First-principles data

Formula & Symmetry & Case & Method & Remark & Result & experimental value \\
\hline
Ag2ZnSiO4 & Pc & - & r2SCAN & - & ρ 5.97 g/cm3; energy above the lowest-energy combination of other phases 15 meV per atom; cohesive energy 4.51 eV per atom & - \\
Ga3BN4 & Cm & - & Meep, on r2SCAN with the gap of HSE06 & - & flat-lens zone efficiency at λ = 532 nm 44.2 % & - \\
Ca3Al2Si3O12 & Ia-3d & - & r2SCAN0 & - & ΔE$_f$ -3.37 eV per atom & formation enthalpy -6646.2 kJ/mol, or -3.4442 eV/atom (grossular, 298 K) \\
(0001) Sr$_2$Ga$_2$I surface & P6$_3$/mmc, #194 & - & r2SCAN+rVV10 & - & vacuum work function 3.38 eV & - \\
Sr2GeO4 & P-3m1 & - & r2SCAN & - & magnetic moment 0.00 μB/atom & - \\
BaMgF$_4$ & Cmc2$_1$, #36 & - & r2SCAN+rVV10 & - & magnetic moment 0.00 μB/atom & - \\
Ti6O & P-31m & - & r2SCAN & - & ρ 4.72 g/cm3; energy above the lowest-energy combination of other phases 12 meV per atom; cohesive energy 5.30 eV per atom; total density of states (TDOS) at E$_F$ 0.62 per eV per atom & - \\
NaSbP$_2$Se$_6$ & P2$_1$, #4 & - & r2SCAN+rVV10 & - & ρ 4.43 g/cm3; energy above the lowest-energy combination of other phases 13 meV per atom; cohesive energy 3.11 eV per atom & - \\
CsNbOBr$_4$ & C2, #5 & - & HSE06 & - & volume 35.5 Å^3/atom & - \\
Lu3AlO6 & R-3 & - & r2SCAN, averaged at 300 K, over all directions & - & average effective mass of holes 2.99 m0 & - \\
Ta$_2$Mo$_2$O$_{11}$ & R$\bar{3}$m, #166 & - & r2SCAN+rVV10 & - & ρ 5.30 g/cm3; energy above the lowest-energy combination of other phases 16 meV per atom; cohesive energy 6.56 eV per atom & - \\
La5As4S & I4/m & spin-orbit: if heavy & r2SCAN & - & electrical resistivity of a square nanowire 8 nm wide at 300 K (r2SCAN, with any SOC correction) 56.7 μΩ·cm & - \\
AgGa$_3$As$_2$Se$_2$ & P$\bar{4}$m2, #115 & - & r2SCAN's bands fitted to HSE06's (with spin-orbit coupling) & - & band-gap energy of the bands employed, from HSE06 with spin-orbit coupling (SOC) 0.87 eV & - \\
SrRhP & P2$_1$3, #198 & wavelength: 633, thickness: 10 & r2SCAN, for the best-conducting or the mean polarisation & above a zero of ε1 at 0.32 eV that is too damped to count & lowest plasmon energy for the electric field along the most conductive direction or averaged over directions 13.93 eV & - \\
HfSiS & P4/nmm & - & Eliashberg theory (on r2SCAN's linear response, with PBEsol's spin-orbit correction) & - & r2SCAN electronic specific heat coefficient γ, including any spin-orbit correction 0.90 mJ/(mol K²); superconducting transition temperature from anisotropic Eliashberg theory in r2SCAN, including any correction for spin-orbit coupling 0.0 K; electron-phonon coupling constant λ 0.12; superconducting critical temperature T$_c$ from the isotropic Eliashberg equations 0.0 K; r2SCAN λ⟨ω²⟩ with spin-orbit correction where applied 129 meV²; logarithmic average phonon frequency ω$_{log}$ in r2SCAN, including any spin-orbit correction 26.8 meV & - \\
SnGe$_3$ & P$\bar{4}$m2, #115 & - & r2SCAN+rVV10 & - & bulk elastic modulus 63 GPa & - \\